First-principles data

compound, symmetry, functional, remark, result
amorphous GeSiO4 on GaN, -, r²SCAN, a learned potential made the glass, insulator density 3.00 g/cm³; insulator's optical permittivity 2.36
TiN(100) [Fm-3m]/PtGeSe(010) [Pca21], -, r2SCAN+rVV10, this method failed a lab check: work of separation, work of separation 1.23 J/m²
Mn5Ge3, "P63/mcm, no. 193", r²SCAN, -, shear modulus 61 GPa; Young's modulus 153 GPa
Cu2ZnSiTe4(001) [I-42m]/BaSnO3(100) [Pm-3m], -, r2SCAN+rVV10, -, work of separation 0.908 J/m²; shortest distance across 1.94 Å; interface dipole -0.476 eV
BaMg2Bi2(0001) [P-3m1]/HfS2(0001) [P-3m1], -, r2SCAN+rVV10, -, work of separation 0.479 J/m²; shortest distance across 2.65 Å; interface dipole -1.14 eV
film of PdSe(001) [P42/mbc] on WSe2(0001) [P63/mmc], -, r2SCAN+rVV10 with HSE06 band edges, -, valence offset (film less substrate) -0.0875 eV; conduction offset (film less substrate) -0.595 eV
HoAs(100) [Fm-3m]/Ta5B6(111) [Cmmm], -, r2SCAN+rVV10, -, work of separation 2.21 J/m²; shortest distance across 2.46 Å; contact potential -0.396 eV
LaMg3(100) [Fm-3m]/Ba3GeO(010) [Pnma] interface, -, r2SCAN+rVV10 with HSE06 band edges, this method failed a lab check: a barrier's change between two metals on one substrate, electron barrier 0.0371 eV; hole barrier 0.543 eV
GeO2(100) [P42/mnm]/Mg2NF(001) [I41/amd], -, r2SCAN+rVV10, -, work of separation 1.12 J/m²; shortest distance across 1.88 Å; interface dipole 2.56 eV
NiS(11-20) [R3m]/PtF4(010) [Fdd2], -, r2SCAN+rVV10, -, shortest distance across 1.93 Å
P21/c As2Se3(010) on C2/c SrSiO3(11-1), -, r2SCAN+rVV10, -, work of separation 0.286 J/m²; shortest distance across 2.12 Å; interface dipole 0.240 eV
GaAs/In0.25Al0.5Ga0.25As0.1875P0.8125 on GaAs(001), -, HSE06 + SOC, -, electron barrier from the first layer into the second 0.0991 eV; hole barrier from the first layer into the second 0.601 eV; calculated first layer's gap 1.30 eV; calculated second layer's gap 2.00 eV